Computed values

Crystal  Space group  Theory  Result
Zr$_{2}$Ni$_{2}$In  Cmmm, #65  r2SCAN  electrons per atom (filled shells, In 5p) 2.4; band centre from the Fermi level (filled shells, In 5p) -2.57 eV
ordered LaTe$_{0.75}$S$_{0.25}$  R$\bar{3}$m, #166  r²SCAN+rVV10  electrons per atom (filled shells, La 5d) 2.2; electrons per atom (filled shells, La 4f) 0.2; band centre from the Fermi level (filled shells, La 4f) -2.11 eV; electrons per atom (filled shells, Te 5s) 1.6; band centre from the Fermi level (filled shells, Te 5s) -12.21 eV; electrons per atom (filled shells, Te 5p) 4.4
La$_{6}$YAg$_{5}$  Cmmm, #65  r2SCAN  electrons per atom (filled shells, La 5d) 2.3; band centre from the Fermi level (filled shells, La 5d) -1.46 eV; electrons per atom (filled shells, La 4f) 0.1; band centre from the Fermi level (filled shells, La 4f) -1.33 eV; electrons per atom (filled shells, Y 4d) 1.9; band centre from the Fermi level (filled shells, Y 4d) -1.00 eV
Ba$_{3}$Rh$_{2}$IrO$_{9}$  R$\bar{3}$m, #166  r2SCAN  electrons per atom (filled shells, Ba 5p) 5.9; band centre from the Fermi level (filled shells, Ba 5p) -11.90 eV; electrons per atom (filled shells, Rh 4d) 7.0; band centre from the Fermi level (filled shells, Rh 4d) -3.85 eV; electrons per atom (filled shells, Ir 5d) 6.6; band centre from the Fermi level (filled shells, Ir 5d) -4.39 eV
C$_{9}$H$_{6}$Br$_{3}$F$_{6}$N$_{3}$O$_{4}$S$_{2}$  P$\bar{1}$, #2  r²SCAN+rVV10  electrons per atom (filled shells, C 2p) 2.4; band centre from the valence band top (filled shells, C 2p) -5.50 eV; electrons per atom (filled shells, H 1s) 0.6; band centre from the valence band top (filled shells, H 1s) -6.00 eV; electrons per atom (filled shells, O 2p) 4.8; band centre from the valence band top (filled shells, O 2p) -3.60 eV
Y2ScPd3  P-3m1  r2SCAN  electrons per atom (filled shells, Y 4d) 2.0; band centre from the Fermi level (filled shells, Y 4d) -2.54 eV; electrons per atom (filled shells, Sc 3d) 1.7; band centre from the Fermi level (filled shells, Sc 3d) -2.23 eV; electrons per atom (filled shells, Pd 4d) 9.3; band centre from the Fermi level (filled shells, Pd 4d) -3.51 eV
Zn$_{2}$In$_{2}$Ga  P4/mbm, #127  r2SCAN  electrons per atom (filled shells, Ga 4s) 1.5; band centre from the Fermi level (filled shells, Ga 4s) -5.61 eV; electrons per atom (filled shells, Ga 4p) 2.3; band centre from the Fermi level (filled shells, Ga 4p) -3.48 eV
Y$_{2}$MgRh$_{3}$Ge$_{4}$  P$\bar{4}$m2, #115  r2SCAN  electrons per atom (filled shells, Y 4d) 2.0; band centre from the Fermi level (filled shells, Y 4d) -2.38 eV; electrons per atom (filled shells, Rh 4d) 8.4; band centre from the Fermi level (filled shells, Rh 4d) -2.75 eV; electrons per atom (filled shells, Ge 4s) 1.4; band centre from the Fermi level (filled shells, Ge 4s) -9.18 eV
C16H24Br2O8  P-1  r²SCAN+rVV10  electrons per atom (filled shells, Br 4p) 5.0; band centre from the valence band top (filled shells, Br 4p) -2.90 eV
BiCoRuO$_{6}$  P312, #149  r²SCAN+U  electrons per atom (filled shells, Ru 4d) 5.5; band centre from the Fermi level (filled shells, Ru 4d) -4.43 eV; electrons per atom (filled shells, O 2p) 4.9; band centre from the Fermi level (filled shells, O 2p) -3.61 eV
K3Hg2SbO6  C2/m  r2SCAN  electrons per atom (filled shells, K 3p) 5.9; band centre from the valence band top (filled shells, K 3p) -12.73 eV; electrons per atom (filled shells, Hg 5d) 9.8; band centre from the valence band top (filled shells, Hg 5d) -5.71 eV; electrons per atom (filled shells, Sb 5s) 0.8; band centre from the valence band top (filled shells, Sb 5s) -7.64 eV
Sr$_{2}$Ga$_{3}$Ge  Fmmm, #69  r2SCAN  electrons per atom (filled shells, Ge 4p) 3.3; band centre from the Fermi level (filled shells, Ge 4p) -2.65 eV
Y$_{12}$Ni$_{6}$Te  Im$\bar{3}$, #204  r2SCAN  electrons per atom (filled shells, Te 5p) 4.6; band centre from the Fermi level (filled shells, Te 5p) -4.30 eV
RbBeCmF$_{6}$  P2$_{1}$/m, #11  r2SCAN  electrons per atom (filled shells, Rb 4p) 5.9; band centre from the valence band top (filled shells, Rb 4p) -8.55 eV; electrons per atom (filled shells, Cm 6d) 0.9; band centre from the valence band top (filled shells, Cm 6d) -4.10 eV; electrons per atom (filled shells, Cm 5f) 7.1; band centre from the valence band top (filled shells, Cm 5f) -0.19 eV
Rb$_{2}$KMnH$_{6}$  Fm$\bar{3}$m, #225  r2SCAN  electrons per atom (filled shells, Rb 4p) 6.0; band centre from the valence band top (filled shells, Rb 4p) -12.61 eV; electrons per atom (filled shells, K 3p) 6.0; band centre from the valence band top (filled shells, K 3p) -15.93 eV; electrons per atom (filled shells, Mn 3d) 5.7; band centre from the valence band top (filled shells, Mn 3d) -2.63 eV
Na$_{3}$Bi$_{2}$SbS$_{6}$  C2/m, #12  r2SCAN  electrons per atom (filled shells, S 3p) 4.9; band centre from the valence band top (filled shells, S 3p) -2.34 eV
Mn$_{6}$Sn$_{2}$CN  P4/mmm, #123  r2SCAN  electrons per atom (filled shells, Mn 3d) 5.6; band centre from the Fermi level (filled shells, Mn 3d) -3.24 eV; electrons per atom (filled shells, Sn 5s) 1.6; band centre from the Fermi level (filled shells, Sn 5s) -8.43 eV; electrons per atom (filled shells, Sn 5p) 3.3; band centre from the Fermi level (filled shells, Sn 5p) -3.65 eV
K$_{2}$Ga$_{4}$O$_{7}$  P$\bar{3}$1m, #162  r2SCAN  electrons per atom (filled shells, K 3p) 5.9; band centre from the valence band top (filled shells, K 3p) -12.03 eV; electrons per atom (filled shells, Ga 4s) 0.5; band centre from the valence band top (filled shells, Ga 4s) -5.15 eV; electrons per atom (filled shells, Ga 4p) 0.8; band centre from the valence band top (filled shells, Ga 4p) -2.95 eV
YNiPuO6  P-31c  r²SCAN+U  electrons per atom (filled shells, Pu 5f) 4.7; band centre from the valence band top (filled shells, Pu 5f) -2.20 eV; electrons per atom (filled shells, O 2p) 4.6; band centre from the valence band top (filled shells, O 2p) -2.53 eV
AgCuCr$_{4}$Se$_{8}$  F$\bar{4}$3m, #216  r2SCAN  electrons per atom (filled shells, Ag 4d) 9.7; band centre from the Fermi level (filled shells, Ag 4d) -4.00 eV; electrons per atom (filled shells, Cu 3d) 9.7; band centre from the Fermi level (filled shells, Cu 3d) -2.12 eV; electrons per atom (filled shells, Cr 3d) 4.8; band centre from the Fermi level (filled shells, Cr 3d) -2.06 eV
La2ZnGa  Fm-3m  r2SCAN  electrons per atom (filled shells, Ga 4s) 1.2; band centre from the Fermi level (filled shells, Ga 4s) -5.79 eV; electrons per atom (filled shells, Ga 4p) 2.2; band centre from the Fermi level (filled shells, Ga 4p) -1.25 eV
Ce2PtP2O  C2/m  r2SCAN  electrons per atom (filled shells, Ce 5d) 1.8; band centre from the Fermi level (filled shells, Ce 5d) -3.57 eV; electrons per atom (filled shells, Ce 4f) 1.1; band centre from the Fermi level (filled shells, Ce 4f) -0.62 eV; electrons per atom (filled shells, Pt 5d) 8.9; band centre from the Fermi level (filled shells, Pt 5d) -3.82 eV
Li$_{13}$Si$_{4}$  Pbam, #55  r2SCAN  electrons per atom (filled shells, Si 3p) 4.0; band centre from the Fermi level (filled shells, Si 3p) -1.65 eV
BaYbPBr  R3m, #160  r²SCAN+rVV10  electrons per atom (filled shells, Ba 5p) 5.9; band centre from the Fermi level (filled shells, Ba 5p) -14.19 eV; electrons per atom (filled shells, Yb 5d) 1.5; electrons per atom (filled shells, Yb 4f) 13.6; band centre from the Fermi level (filled shells, Yb 4f) -0.16 eV; electrons per atom (filled shells, P 3p) 4.4